First-principles data

Within r2SCAN+rVV10//rev-vdW-DF2, the reaction Ir(Me-amd)(CO)2* → Ir(CO)2* + Me-amd* on Ir(111) precovered with 23.0 B per nm² (1.61 nm² cell, Me-amd: N,N'-dimethylacetamidinate) (remark: the same calculation in rev-vdW-DF2 missed its lab check on clean surfaces' barriers; the layer has a lower arrangement that the search missed; the barrier may be far too high, as the path may not begin at the reactant's lowest pose; the search may have missed a lower arrangement of the layer; DFT didn't follow the whole path) is found to have an activation barrier relative to the adsorbed reactant of 1.18 eV and a transition-state energy referenced to the vapor-phase reactant of -2.18 eV.

dissociation of adsorbed AlCl2F into AlClF* and Cl* on Al-terminated ZrAl3(110) (D0₂₃ structure) was studied in RPBE//rev-vdW-DF2, where its activation barrier relative to the adsorbed reactant equals 0.17 eV and its transition-state energy referenced to the vapor-phase reactant equals -1.38 eV.

Cu(CH3CH(CH2)CH3)(ads) → Cu(ads) + CH3CH(CH2)CH3(ads) on θ-CuAl2(101) (Al/Cu-terminated) was studied in r2SCAN+rVV10//rev-vdW-DF2 (remark: the same calculation in rev-vdW-DF2 missed its lab check; a bond is so stretched that an adsorbate may be little more than its pieces; the surface itself rearranges; only an estimate, as no saddle converged), where its activation barrier relative to the adsorbed reactant equals 0.17 eV.

Within rev-vdW-DF2, the reaction NiCp(NO)* → Ni(NO)* + (Cp)* on Al/Ni-terminated NiAl(110) precovered with 2.1 CH3CH(CH2)CH3 per nm² (cell cross-section 0.94 nm^2) (remark: this method missed its lab check on clean surfaces' barriers; a lower path may have been missed; DFT didn't follow the whole path) is found to have an activation barrier relative to the adsorbed reactant of 2.37 eV and a transition-state energy referenced to the vapor-phase reactant of 0.06 eV.

the reaction Ti(CH3)2(NH3)Cp2* → Ti(CH3)2Cp2* + NH3* on N/Ti-terminated TiN(100) was studied in rev-vdW-DF2 (remark: this method missed its lab check), where its activation barrier relative to the adsorbed reactant equals 0.67 eV.

Within RPBE//rev-vdW-DF2, the surface reaction SiH2I(ads) → SiHI(ads) + H(ads) on ScSi(010) with mixed Sc/Si termination (c < a < b) (remark: a bond is so stretched that an adsorbate may be little more than its pieces; the barrier may be far too high, as the path may not begin at the reactant's lowest pose; only an estimate, as no saddle converged; a reactant or product has no intact minimum) is found to have an activation barrier relative to the adsorbed reactant of 0.29 eV.

the dissociation of adsorbed Si2Cl6 into adsorbed SiCl2SiCl3 and Cl on CH2CHCH2-precovered Co/Si-terminated CoSi(100) (2.6 CH2CHCH2/nm²) (cell cross-section 1.17 nm^2) was studied in rev-vdW-DF2 (remark: this method missed its lab check on clean surfaces' barriers; it may split as it lands), where its activation barrier relative to the adsorbed reactant equals 0.26 eV.

the dissociation of Al(N(CH3)2)3Cl* into Al(N(CH3)2)2Cl* and N(CH3)2* on Al/Ru-terminated RuAl(110) was studied in r2SCAN+rVV10//rev-vdW-DF2 (remark: the same calculation in rev-vdW-DF2 missed its lab check; the slab's lower magnetic state isn't used), where its activation barrier relative to the adsorbed reactant equals 0.35 eV.

the reaction Zn(C2H5)2* → Zn(C2H5)* + C2H5* on Mo(110) precovered with 2.3 acac per nm² (1.75 nm² cell, acac: acetylacetonate) was studied in rev-vdW-DF2 (remark: this method missed its lab check on clean surfaces' barriers; it may split as it lands; the layer has a lower arrangement that the search missed), where its activation barrier relative to the adsorbed reactant equals 0.23 eV.

the reaction N2H4* → NH2NH* + H* on Rh(111) precovered with 1.3 hfac per nm² (1.57 nm² cell, hfac: hexafluoroacetylacetonate) was studied in rev-vdW-DF2 (remark: this method missed its lab check on clean surfaces' barriers), where its activation barrier relative to the adsorbed reactant equals 1.08 eV and its reverse barrier height, Eb,rev, from products at infinite separation on the surface equals 1.20 eV.

the reaction NiCp(NO)* → Ni(Cp)* + NO* on Ni/Si-terminated NiSi(111) precovered with 2.6 N(CH3)2 per nm² (cell cross-section 1.16 nm^2) was studied in rev-vdW-DF2 (remark: this method missed its lab check on clean surfaces' barriers; the layer rearranges into a higher form than its reference, and a lower one may exist; an adsorbed state may be short-lived), where its activation barrier relative to the adsorbed reactant equals 0.70 eV.

Within RPBE//rev-vdW-DF2, the reaction MoH2(cyclo[CCHCHCHCH])(Cp)* → MoH2(Cp)* + cyclo[CCHCHCHCH]* on Mo/Si-terminated tetragonal MoSi2(110) (remark: an adsorbate's ring lies on the surface, and has nearly left its metal) is found to have an activation barrier relative to the adsorbed reactant of 1.54 eV.

the reaction Si2Cl6* → 2 SiCl3* on Ni-terminated δ-Ni2Si(100) (axes b < a < c) precovered with 13.4 Si per nm² (1.05 nm² cell) was studied in rev-vdW-DF2 (remark: this method missed its lab check on clean surfaces' barriers; a lower path, on which other bonds change too, may exist; only an estimate, as no saddle converged), where its activation barrier relative to the adsorbed reactant equals 0.73 eV and its transition-state energy referenced to the vapor-phase reactant equals 0.13 eV.

Within optB88-vdW//rev-vdW-DF2, the reaction Ru(dmbd)(CO)3* → Ru(CH3C(CH)C(CH2)CH3)(CO)3* + H* on Ru(10-15) precovered with 11.8 H per nm² (1.69 nm² cell, dmbd: 2,3-dimethylbutadiene) (remark: the same calculation in rev-vdW-DF2 missed its lab check on clean surfaces' barriers; an adsorbed state may be short-lived; it may split as it lands) is found to have an activation barrier relative to the adsorbed reactant of 0.96 eV.

Within RPBE//rev-vdW-DF2, the reaction Al(N(CH3)2)3Cl* → Al(N(CH3)2)2Cl* + N(CH3)2* on Al/Cu-terminated η2-CuAl(001) (axes b < c < a) (remark: DFT didn't follow the whole path) is found to have an activation barrier relative to the adsorbed reactant of 0.73 eV.

Within RPBE//rev-vdW-DF2, the reaction NbCl5* → NbCl4* + Cl* on Si-terminated NbSi2(10-12) precovered with 9.8 H per nm² (1.53 nm² cell) (remark: the surface itself rearranges; the layer rearranges into a higher form than its reference, and a lower one may exist; the reactant is unbound in this method, so this means little) is found to have an activation barrier relative to the adsorbed reactant of 0.20 eV.

CHCHC* → CHC* + CH* on Al-terminated Ni2Al3(10-11) was studied in r2SCAN+rVV10//rev-vdW-DF2 (remark: the same calculation in rev-vdW-DF2 missed its lab check; a much lower path may exist), where its activation barrier relative to the adsorbed reactant equals 1.42 eV.

Within rev-vdW-DF2, the reaction Hf(CH3OH)(MeCp)2(NH2)* → Hf(MeCp)2(NH2)* + CH3OH* on Hf/N-terminated HfN(100) (remark: this method missed its lab check) is found to have an activation barrier relative to the adsorbed reactant of 0.55 eV.

the reaction Co(cyclo[C(CHCH3)CHCHCHCH])(EtCp)* → Co(EtCp)* + cyclo[C(CHCH3)CHCHCHCH]* on Co/Si-terminated CoSi2(110) was studied in rev-vdW-DF2 (remark: this method missed its lab check), where its activation barrier relative to the adsorbed reactant equals 0.61 eV.

Within rev-vdW-DF2, the decomposition of SiH2Cl2* to SiH2Cl* + Cl* over silicon-terminated Mo3Si(110) with preadsorbed molybdenum (17.7 atoms/nm²) (cell cross-section 1.35 nm^2) (remark: this method missed its lab check on clean surfaces' barriers; an adsorbed state may be short-lived; it may split as it lands; a reactant or product has no intact minimum; further bonds break past the saddle) is found to have an activation barrier relative to the adsorbed reactant of 0.03 eV.

the reaction Ti(C6H6)* → Ti(cyclo[CCHCHCHCHCH])* + H* on Si/Ti-terminated C54-TiSi2(131) (axes a < b < c) was studied in RPBE//rev-vdW-DF2, where its activation barrier relative to the adsorbed reactant equals 1.06 eV.

the dissociation of adsorbed SiH2CH3 into adsorbed CH3 and SiH2 on Si-terminated ZrSi2(021) (lattice parameters c < a < b) was studied in optB88-vdW//rev-vdW-DF2 (remark: the same calculation in rev-vdW-DF2 missed its lab check; the barrier may be too low, as DFT didn't follow the whole path; a much lower path may exist), where its activation barrier relative to the adsorbed reactant equals 1.72 eV.

the splitting of adsorbed CHCHC into adsorbed CCHC and one hydrogen adatom on the silicon-terminated (210) face of HfSi (axis lengths b < c < a) was studied in RPBE//rev-vdW-DF2, where its activation barrier relative to the adsorbed reactant equals 1.25 eV.

CH3CH2OH(a) → CH3CH2O(a) + H(a) on the Pt(111) facet was studied in rev-vdW-DF2 (remark: this method missed its lab check), where its activation barrier relative to the adsorbed reactant equals 0.84 eV and its transition-state energy referenced to the vapor-phase reactant equals 0.16 eV.

the cyclo[CH(SiCl2)CHCHCHCH](a) → cyclo[CH(SiCl)CHCHCHCH](a) + Cl(a) step on a Mo5Si3(110) slab with Si termination was studied in optB88-vdW//rev-vdW-DF2 (remark: the same calculation in rev-vdW-DF2 missed its lab check; the barrier may be too low, as DFT didn't follow the whole path), where its activation barrier relative to the adsorbed reactant equals 0.44 eV.

the elementary step HI* → H* + I* on the (110) surface of IrAl terminated by both Al and Ir, pre-covered with 4.9 I per nm² (cell cross-section 1.02 nm^2) was studied in r2SCAN+rVV10//rev-vdW-DF2 (remark: the same calculation in rev-vdW-DF2 missed its lab check on clean surfaces' barriers), where its activation barrier relative to the adsorbed reactant equals 0.18 eV and its reverse barrier height, Eb,rev, from products at infinite separation on the surface equals 1.17 eV.

the reaction SiH4* → SiH3* + H* on Si-terminated tetragonal WSi2(112) precovered with 18.5 W per nm² (1.24 nm² cell) was studied in r2SCAN+rVV10//rev-vdW-DF2 (remark: the same calculation in rev-vdW-DF2 missed its lab check on clean surfaces' barriers; an adsorbed state may be short-lived; it may split as it lands; the surface itself rearranges; the layer rearranges into a higher form than its reference, and a lower one may exist; the layer is metastable; only an estimate, as no saddle converged), where its activation barrier relative to the adsorbed reactant equals 0.38 eV.

Within r2SCAN+rVV10//rev-vdW-DF2, the reaction TiCl4* → TiCl3* + Cl* on Al-terminated γ-TiAl(110) precovered with 17.5 Al per nm² (cell cross-section 1.37 nm^2) (remark: the same calculation in rev-vdW-DF2 missed its lab check on clean surfaces' barriers; the energy of spin polarization is rev-vdW-DF2's; DFT didn't follow the whole path; the slab's lower magnetic state isn't used) is found to have an activation barrier relative to the adsorbed reactant of 0.31 eV, a transition-state energy referenced to the vapor-phase reactant of -0.55 eV and an ETS(covered) − ETS(clean), both relative to the gas phase of 1.42 eV.